Calculations on brookite TiO<sub>2</sub>(001) (Pbca, free-standing slab, 4 cation layers) (9.2 x 5.4 x 5.1 Å reference cell for hkl, uncovered surfaces) with HSE06 on r2SCAN+rVV10 geometries (remark: not checked against measurements; the k-mesh can miss a band edge) yield an ionisation energy (mean of both faces) of 7.97 eV, an electron affinity (mean of both faces) of 4.19 eV and a theoretical band gap (counting any surface states) of 3.8 eV.
With r²SCAN, we obtain for an O atom (bonded to 2 In and 2 Zn; 2.86 Å from the defect) at an O vacancy (charge +2; the missing O was bonded to 4 In; nearest metals In at 1.7 Å, In at 2.1 Å, In at 2.3 Å, In at 2.5 Å and Zn at 3.2 Å) in amorphous InGaZnO_x (In/Ga/Zn molar ratio 5/1/6) (remark: such values missed their lab check; a learned potential made the glass; includes a lasting rearrangement of the glass) a quadrupole coupling C_Q of ¹⁷O of 2.03 MHz and a field-gradient asymmetry η of 0.86.
Calculations on the reaction Nb(CH3)3Cl2(g) + 3/2 Si2H6(g) → NbSi2(s) + SiCl2(g) + 3 H2(g) + 3 CH4(g) with ωB97M(2) with measured sublimation enthalpies and rev-vdW-DF2's formation energy of the solid (remark: the same calculation in ωB97M-V missed its lab check) yield a reaction enthalpy at 298 K of -4.13 eV.
With ωB97M-V//PBE0-D3(BJ), we obtain for gaseous TaF3 an energy of the triplet relative to the singlet of 56.2 kJ/mol.
Calculations on a C atom (in C6H18HfN3O3; bonded to 2 H, N and O) of the adsorbed product of the step O-Hf(NMe2)3* + O3 → O-Hf(NMe2)2(NMeCH2-OOOH)* (earlier: Hf(NMe2)4 binds at O-H and loses NMe2 as HNMe2) on hydroxylated m-HfO<sub>2</sub>(-111) slab with 2.3 singly coordinated and 2.3 bridge-bonded OH groups per nm² of surface (surface coverage 0.76 nm⁻²) with HSE06 ΔSCF on r2SCAN+rVV10 geometries (remark: not checked against measurements; the product may have lower forms) yield a core-level C 1s binding-energy shift (relative to C bonded to 3 H and N in gaseous Hf(NMe2)4) of 0.88 eV.
Calculations on the reaction Ru(tmm)(CO)3* → Ru(CH2C(CH)CH2)(CO)3* + H* on Ru(0001) precovered with 7.5 NH per nm² (1.59 nm² cell, tmm: trimethylenemethane) with harmonic transition-state theory on rev-vdW-DF2 (remark: this method missed its lab check on clean surfaces' barriers; may be too fast, as any rise to the separated fragments isn't counted) yield a log10 of the forward rate constant in s⁻¹ (200 °C) of 9.6, a log10 of the forward rate constant in s⁻¹ (300 °C) of 10.2, a log10 of the forward rate constant in s⁻¹ (400 °C) of 10.6 and a log10 of the reaction probability per collision from the gas (300 °C, if the layer doesn't block it) of 0.0.
Calculations on the reaction O-H* + Ru(EtCp)2 → O-Ru(EtCp)* + EtCpH (Ru(EtCp)2 = bis(ethylcyclopentadienyl)ruthenium) at a full inhibitor layer of bis(dimethylamino)dimethylsilane (bound by SiMe2(NMe2)2 + H* → SiC4H12N* + C2H7N; 2.1 per nm²), less one molecule per cell, on a-SiO<sub>2</sub> with a surface OH coverage of 4.1 per nm² (cell footprint 1.45 nm²) with rev-vdW-DF2//r2SCAN+rVV10 (remark: not checked against measurements; one patch of a glass that a learned potential made; the reference layer relaxed to a lower form; the slab has a lower form) yield a transition-state energy (relative to the separated reactants) of 1.27 eV, an activation barrier (from the adsorbed state) of 2.15 eV, a reaction energy (from the separated reactants to the adsorbed products) of 0.71 eV and a reaction energy (from the separated reactants to the separated products) of 2.15 eV.
With HSE, we obtain for Ti on Si's site in Si2N2O [Cmc21] (charge -1, spin 1/2, about C1 symmetry, nucleus: Si with 1 O at 1.64 Å and 3 N at 1.67 to 1.75 Å, 2.99 Å from the atom with the most spin) (remark: the isotropic part lacks core polarization) an isotropic ²⁹Si hyperfine coupling a of -19.5 MHz and an axial ²⁹Si hyperfine coupling b (A∥ = a + 2b) of -0.96 MHz.
With r2SCAN+rVV10, we obtain for the reaction N-H* + ZrCp(NMe2)3 → N-Zr(NMe2)3* + CpH (ZrCp(NMe2)3 = (cyclopentadienyl)tris(dimethylamido)zirconium) on amorphous Si3N4 with 4.3 NH2 and 4.3 NH per nm² (1.16 nm² cell) (remark: this method missed its lab check on barriers; its edge-sharing tetrahedra may be unusually reactive; one patch of a glass that a learned potential made; the slab has a lower form) an activation barrier (from the adsorbed state) of 1.44 eV and a transition-state energy (relative to the separated reactants) of 0.35 eV.
With r2SCAN with spin–orbit coupling, we obtain for YB<sub>12</sub> [Fm-3m, cubic] (at the r2SCAN equilibrium geometry) a mean Fermi velocity of 10.9 ×10⁵ m/s.
With transition-state theory on rev-vdW-DF2//r2SCAN+rVV10, we obtain for the reaction [C5HF6O2]* + Mo(CO)6 → [C5HF6O2]Mo(CO)5* + CO at a full inhibitor layer of hexafluoroacetylacetone (enol) (bound by Hhfac → C5HO2F6* + ½ H2; 2.0 per nm²) on clean W(110) (1.48 nm² supercell, gas pressure 10 Pa) (remark: not checked against measurements; from a constrained structure, not a true saddle; other bonds change too; the top may be a constrained point on the way into the layer; with estimated vibrations) a log10 of the net rate per site in s⁻¹, ignoring competing reactions (150 °C) of -8.5, a log10 of the net rate per site in s⁻¹, ignoring competing reactions (250 °C) of -7.3 and a log10 of the net rate per site in s⁻¹, ignoring competing reactions (350 °C) of -6.4.
With transition-state theory with Eckart tunneling on PW6B95-D3(BJ)//ωB97X-D3(BJ), we obtain for the gas-phase ligand exchange SiH2I2 + BH3 → SiH3I + BH2I (remark: not checked against measurements) a log10 of the rate constant in cm³ molecule⁻¹ s⁻¹ (100 °C, high-pressure limit) of -17.4, a log10 of the rate constant in cm³ molecule⁻¹ s⁻¹ (200 °C, high-pressure limit) of -16.5, a log10 of the rate constant in cm³ molecule⁻¹ s⁻¹ (300 °C, high-pressure limit) of -16.0 and a log10 of the rate constant in cm³ molecule⁻¹ s⁻¹ (400 °C, high-pressure limit) of -15.5.
With harmonic transition-state theory on RPBE//rev-vdW-DF2, we obtain for the breakup of the adsorbed titanium complex Ti(cyclo[CCHCHCHCH])Cl<sub>3</sub> into surface-bound TiCl<sub>3</sub> and cyclo[CCHCHCHCH] fragments on TiN(100) terminated by nitrogen and titanium (remark: close to its periodic image, so may depend on the cell's size) a log10 of the forward rate constant in s⁻¹ (200 °C) of -7.6, a log10 of the forward rate constant in s⁻¹ (300 °C) of -4.0, a log10 of the forward rate constant in s⁻¹ (400 °C) of -1.5 and a log10 of the backward rate constant in s⁻¹ (300 °C, per site at unit coverages) of 6.8.
With DD-RSH-CAM, we obtain for a Ta interstitial in cubic AlAs (remark: a lower state may be missing; this method missed its lab check on levels) an emission width at 300 K (hole capture at charge +1) of 0.26 eV.
Calculations on an In atom (neighbours O at 2.11, 2.11, 2.14, 2.17 and 2.20 Å; nearest metal Ga at 3.07 Å; 4.45 Å from the defect) at an O vacancy (charge +1; the missing O was bonded to 1 In, 1 Ga and 1 Zn; nearest metals Zn at 1.9 Å, Ga at 2.0 Å, In at 2.6 Å, Ga at 2.6 Å and In at 2.9 Å) in amorphous InGaZnO4 with LAK on r2SCAN geometries (remark: a learned potential made the glass; it may ionize in a larger cell; this form is never the stable one in HSE06) yield a net s spin on the atom (in its PAW sphere) of 0.003 electrons, a net p spin on the atom (in its PAW sphere) of 0.002 electrons and a net d spin on the atom (in its PAW sphere) of 0.001 electrons.
With GGA-PBEsol, we obtain for the band of the bend of SiH bonded to three Si (4 modes per cell) at the reacting site after the step SbH3(g) → SbH2* + H* (at two bonded surface atoms (bare Si and bare Si)) on Si(110) surface with all other sites capped by H (cell covering 1.3 square nanometres) (remark: not checked against measurements; the product may have lower forms) an infrared intensity (per cell, field normal to the surface) of 1.5 km/mol.
Calculations on MoCl<sub>5</sub> adsorbed on Mo(321) with an O precoverage of 10.8 nm⁻² (1.11 nm² of surface per periodic cell) with r2SCAN+rVV10//rev-vdW-DF2 (remark: the same calculation in rev-vdW-DF2 missed its lab check on clean surfaces; the layer rearranges into a higher form than its reference, and a lower one may exist; an adsorbed state may be short-lived; it may split as it lands) yield an adsorption energy (negative if bound) of -3.51 eV and a change in adsorption energy from the clean surface (positive if weaker) of 4.12 eV.
With scalar-relativistic r2SCAN, we obtain for a single gas-phase pair of neutral Ti and Se atoms (lowest state found, E<sub>int</sub>/V<sub>nn</sub>, with V<sub>nn</sub> the nuclear repulsion energy) (remark: not checked against measurements) a screening function (0.6 Å apart) of 0.0397, a screening function (0.7 Å apart) of 0.0282 and a screening function (0.8 Å apart) of 0.0205.
With RPBE-D3//r2SCAN+rVV10, we obtain for XeF2 adsorbed on hydroxylated hexagonal La2O3(0001), with 10.0 OH per nm² (coverage 0.83 per nm², intact) (remark: not checked against measurements; one of several forms of this termination; the surface is metastable, as it has a lower form; at best metastable, as a reacted form is lower in r2SCAN+rVV10) an adsorption energy (negative if bound) of -0.40 eV.
Calculations on a free-standing (010) film of 6 cation layers cut from polar orthorhombic (Pca21) Hf0.5Zr0.5O2 (polar axis c, Hf and Zr in alternate planes, at +3% biaxial strain, bare) with r2SCAN+rVV10 (remark: not checked against measurements) yield an in-plane stress along the cell's 5.21 Å edge (of the equally strained bulk crystal, positive if tensile) of 11.06 GPa, an in-plane stress perpendicular to the cell's 5.21 Å edge (of the equally strained bulk crystal, positive if tensile) of 9.24 GPa, an in-plane shear stress magnitude along the cell's 5.21 Å edge (of the equally strained bulk crystal) of 0.03 GPa, a surface stress along the cell's 5.21 Å edge (positive if tensile) of -2.54 N/m, a surface stress perpendicular to the cell's 5.21 Å edge (positive if tensile) of 1.69 N/m and a magnitude of the shear surface stress along the cell's 5.21 Å edge of 0.02 N/m.
Calculations on nitrogen substituting for oxygen in amorphous indium zinc oxide with In:Zn = 1:3 (substituting for O that had Zn neighbors at 1.98, 2.03 and 2.04 Å and one In at 2.06 Å, Fermi energy at the conduction band edge, with respect to ½N<sub>2</sub> and ½O<sub>2</sub>) with HSE (remark: a learned potential made the glass; not checked against measurements, and a related check on crystals missed; one site in one model) yield a formation energy (charge +1) of 5.26 eV and a formation energy (charge -1) of 4.21 eV.
With r2SCAN+rVV10, we obtain for anatase-phase TiO<sub>2</sub> in which 1 Al and 1 Sb replace Ti atoms in a cell of 8 formula units (lowest-energy configuration found, relaxed to zero stress, space group P-42m) (remark: not checked against measurements) a mean bond length of Ti of 1.945 Å, a shortest bond of Ti of 1.886 Å, an effective coordination number of Ti of 5.9, a largest displacement of Ti from its ideal site of 0.06 Å, a mean bond length of Al of 1.903 Å and a shortest bond of Al of 1.889 Å.
Calculations on the reaction [C2H3O2]* + AlMe2(OiPr) → Me* + [C2H3O2]AlMe(OiPr)* (AlMe2(OiPr) = isopropoxodimethylaluminium) at a full inhibitor layer of acetic acid (bound by AcOH + OH* → C2H3O2* + H2O; 5.4 per nm²), less one molecule per cell, on amorphous Al2O3 with 7.2 OH per nm² (1.11 nm² cell) with ωB97M-V//r2SCAN+rVV10 (remark: not checked against measurements; one patch of a glass that a learned potential made; the reference layer relaxed to a lower form; the slab has a lower form) yield a reaction energy (from the separated reactants to the adsorbed products) of -0.44 eV.
With GGA-PBEsol, we obtain for monoclinic (P21/c) ZrO2 with Sm on 6.25% of the cation sites and compensating vacancies on 1.56% of the O sites (stress-free, one quasi-random Zr30Sm2O63 cell) (remark: not checked against measurements) a mean optical permittivity of 5.21.
Calculations on the reaction Mo((CH3)3CN)2(N(CH3)2)2(g) + 4 Si2Cl6(g) → MoSi2(s) + 6 SiCl4(g) + 2 CH3C(CH2)CH3(g) + 4 HCN(g) + 5 H2(g) with r2SCAN+rVV10//rev-vdW-DF2 (remark: this method missed its lab check, putting depositions too far uphill) yield an electronic reaction energy of 7.64 eV, a reaction free energy with each gas at 1 bar (200 °C) of -1.70 eV, a reaction free energy with each gas at 1 bar (300 °C) of -3.31 eV and a reaction free energy with each gas at 1 bar (400 °C) of -4.92 eV.
With r2SCAN + Boltzmann transport with a constant mean free path, we obtain for RhZn [Pm-3m, cubic] (at the r2SCAN equilibrium geometry) (remark: not checked against measurements) a transverse orbital magnetoresistance Δρ/ρ (averaged over three axes, with field times mean free path at 100 T nm) of 0.19 %, a transverse orbital magnetoresistance Δρ/ρ (averaged over three axes, with field times mean free path at 1000 T nm) of 8.7 %, a longitudinal orbital magnetoresistance Δρ/ρ (averaged over three axes, with field times mean free path at 100 T nm) of 0.071 % and a longitudinal orbital magnetoresistance Δρ/ρ (averaged over three axes, with field times mean free path at 1000 T nm) of 1.9 %.
Calculations on a Ni monovacancy complexed with substitutional Mo on the Ni site in B31 NiSi (most stable configuration on the diffusion path) with r²SCAN (remark: a rival form or path lies close; not checked against measurements) yield a relaxation volume of 2.9 Å³.
With r2SCAN+rVV10, we obtain for an O atom (bonded to C and Si) of intact adsorbed Si(OEt)4 on adsorbate-free CoSi<sub>2</sub>(111) cut to expose an intact Si-Co-Si sandwich layer (surface coverage 0.91 nm⁻²) a bond length O-C of 1.42 Å, a bond length O-Si of 1.67 Å and a height above the adsorbate-free surface's top heavy atom of 3.4 Å.
With RPBE//r2SCAN+rVV10, we obtain for the reaction SiCl2* → SiCl* + Cl* (decomposition of an adsorbed fragment; the group's Cl moves to a surface Ge atom that is two bonds from its site) bridging the two atoms of one dimer (Ge and Ge) on otherwise bare Si(001)-2×1 with a single-atomic-layer Ge termination (cell cross-section 2.36 nm² parallel to the surface) (remark: r2SCAN+rVV10 missed its lab check on barriers) an activation barrier of 0.78 eV and a reverse barrier of 0.37 eV.
Calculations on an O atom (bonded to 3 In and 1 Zn at 2.03 to 2.55 Å) in amorphous InGaZnO_x (In/Ga/Zn molar ratio 3/1/2) (defect-free, melt-quenched sample 1) with LAK on r2SCAN geometries (remark: such values missed their lab check; a learned potential made the glass) yield a quadrupole coupling C_Q of ¹⁷O of 1.51 MHz.
Calculations on CH<sub>3</sub>CC(ads) on (Al,Ni)-terminated NiAl(110) with preadsorbed Al (12.8 nm⁻²) (0.94 nm² of surface per periodic cell) with optB88-vdW//rev-vdW-DF2 (remark: the same calculation in rev-vdW-DF2 missed its lab check on clean surfaces) yield a formation energy (against CH4(g) and H2(g)) of 3.74 eV and a change in adsorption energy from the clean surface (positive if weaker) of 0.24 eV.
With scalar-relativistic r2SCAN, we obtain for a single gas-phase pair of neutral Al and Bi atoms (lowest state found, classical two-body scattering using the repulsive portion of V(R), COM collision energy) (remark: not checked against measurements) a momentum-transfer cross section (at 100 eV) of 4.23 Å², a momentum-transfer cross section (at 300 eV) of 2.59 Å², a momentum-transfer cross section (at 1000 eV) of 1.36 Å² and a momentum-transfer cross section (at 3000 eV) of 0.677 Å².